DFT results

Formula	Case	Functional	Remark	Result
isolated slab with 6 metal-atom layers built from bulk P21/c Hf0.5Zr0.5O2 in the (001) orientation	Hf and Zr planes in alternation, 2×1 cell, bare slab, 2 Nd substituted for Hf and 1 O vacancy per 53 Å² cell, dopants at mid-thickness	r2SCAN on r2SCAN+rVV10 geometries	not checked against measurements; its sign can depend on which middle layer the dopants took	change in the vacuum-level step ΔE_vac due to doping (high-E_vac minus low-E_vac surface, labeled before doping) -0.28 eV
a free-standing (111) film of 6 cation layers cut from polar orthorhombic (Pca21) HfO2	polar axis c, 1×2 cell, with 2 × (OH⁻ added on the positive face and H⁺ added on the negative face), doped with 2 Y for Hf and 1 O vacancy per 90 Å² cell, dopants in the middle layers	r2SCAN on r2SCAN+rVV10 geometries	not checked against measurements; sensitive to the arrangement of H; its sign can depend on which middle layer the dopants took	change in E_vac(positive polar face) − E_vac(negative polar face) due to doping -0.43 eV
freestanding (101)-oriented tetragonal Hf0.5Zr0.5O2 (P42/nmc) thin film with a thickness of 6 cation layers	indexed on a 3.6 × 3.6 × 5.2 Å cell, Hf and Zr in alternate planes, 1×2 cell, bare, doped with 2 La for Hf and 1 O vacancy per 90 Å² cell, dopants in the middle layers	r2SCAN+rVV10	not checked against measurements; the doped film is only metastable; its sign can depend on which middle layer the dopants took	change in the vacuum-level step ΔE_vac due to doping (high-E_vac minus low-E_vac surface, labeled before doping) 0.00 eV
slab model of the orthorhombic Pca21 ZrO2 (111) surface (free-standing, 6 cation layers)	polar axis c, with 1 × (OH⁻ added on the positive face and H⁺ added on the negative face), doped with 1 La for Zr and 1 interstitial H per 46 Å² cell, dopants in the middle layers	LDA on r2SCAN+rVV10 geometries	not checked against measurements; sensitive to the arrangement of H; its sign can depend on which middle layer the dopants took	change in E_vac(positive polar face) − E_vac(negative polar face) due to doping -0.13 eV
freestanding (101)-oriented tetragonal Hf0.5Zr0.5O2 (P42/nmc) thin film with a thickness of 6 cation layers	indexed on a 3.6 × 3.6 × 5.2 Å cell, Hf and Zr in alternate planes, with 2 H2O taken up on each face, doped with 1 Ge for Hf per 45 Å² cell, dopants in the middle layers	r2SCAN on r2SCAN+rVV10 geometries	not checked against measurements; sensitive to the arrangement of H; its sign can depend on which middle layer the dopants took	change in the vacuum-level step ΔE_vac due to doping (high-E_vac minus low-E_vac surface, labeled before doping) -0.09 eV